| crystal | space group | functional | result |
|---|---|---|---|
| Mg2AgZn | No. 47 | DFT (r2SCAN) | average Bader volume of Mg 6.3 Å3; average Bader volume of Ag 30.0 Å3; average Bader volume of Zn 28.1 Å3 |
| stannite CuZn2GaS4 | - | DFT (r2SCAN) | average Bader volume of Cu 14.0 Å3; average Bader volume of Zn 13.0 Å3; average Bader volume of Ga 12.5 Å3; average Bader volume of S 25.0 Å3 |
| YAg3Sc2Te6 | C2/m | r2SCAN+rVV10 | average Bader volume of Ag 20.5 Å3; average Bader volume of Y 16.3 Å3; average Bader volume of Sc 12.1 Å3; average Bader volume of Te 37.4 Å3 |
| CuCoF5 | No. 15 | r2SCAN+U | average Bader volume of Cu 10.4 Å3; average Bader volume of Co 7.1 Å3; average Bader volume of F 13.9 Å3 |
| La6RhPt5 | No. 12 | DFT (r2SCAN) | average Bader volume of La 21.8 Å3; average Bader volume of Rh 29.9 Å3; average Bader volume of Pt 32.0 Å3 |
| K2PdBr2Cl2 | No. 65 | r2SCAN+rVV10 | average Bader volume of K 20.6 Å3; average Bader volume of Pd 22.1 Å3; average Bader volume of Br 37.7 Å3; average Bader volume of Cl 30.5 Å3 |
| La4Cu3Bi8 | No. 115 | r2SCAN+rVV10 | average Bader volume of La 23.6 Å3; average Bader volume of Cu 16.2 Å3; average Bader volume of Bi 34.4 Å3 |
| AgCu2F8 | No. 23 | DFT (r2SCAN) | average Bader volume of Ag 14.6 Å3; average Bader volume of Cu 8.5 Å3; average Bader volume of F 13.6 Å3 |